1. In4SeS (space group Pm): HSEsol calculated VBM–CBM gap 0.0 eV
2. In3GaSe4, atomically thin sheet: PBEsol+D3(BJ) calculated VBM–CBM gap 1.4 eV
3. Ru5Ni (space group R32), Cu substituting for Ni, 1 in 4: HISS electronic DOS in a window of about ±0.4 eV centered on the Fermi energy 0.648 states/eV per atom
4. Nb5IrRh4 (space group P4/mmm), (101) surface, 11.2 Å film: HSE06 hybrid DFT work function φ 4.0 eV
5. NiAu(001) surface (space group P4/nmm), 13.9 Å film: r2SCAN+rVV10 electronic DOS in a window of about ±0.2 eV centered on the Fermi energy 0.727 states/eV per atom, DOS spin polarization near E_F -57.24 %, largest single-site spin moment (m_max) 0.773 Bohr magnetons
6. InAl4BAs6 (space group P3m1), Ge at the As position (site 4 of 6), 1 in 24: r2SCAN meta-GGA substitutional energy 1.6 eV
7. TaNbMo2(110) surface (space group P4/mmm), 9.0 Å film: optB88-vdW electronic DOS in a window of about ±0.2 eV centered on the Fermi energy 0.935 states/eV per atom
8. FeRhNi2 (space group I4/mmm): HSE06 hybrid DFT electronic DOS in a window of about ±0.2 eV centered on the Fermi energy 0.308 states/eV per atom, DOS spin polarization near E_F -20.26 %, largest single-site spin moment (m_max) 3.445 Bohr magnetons
9. MgO (magnesia) (space group Ibam), neutral vacancy on the O sublattice (site 1 of 3), 48-atom cell, Mg-rich: HSE06 hybrid DFT (remark: doubtful: it includes the strain energy of another functional's geometry) formation energy 1.1 eV
10. Ta2Ru3IrAl2 (space group P4mm), neutral antisite Ta on the Al sublattice (next to 8 Ru), 32-atom cell: HSE06 hybrid DFT electronic DOS in a window of about ±0.4 eV centered on the Fermi energy 0.452 states/eV per atom
11. WRuNi2 (space group I-4m2): HSE03 calculated VBM–CBM gap 0.0 eV
12. In3Se4 (space group R-3m): DFT-LDA electronic DOS in a window of about ±0.4 eV centered on the Fermi energy 0.180 states/eV per atom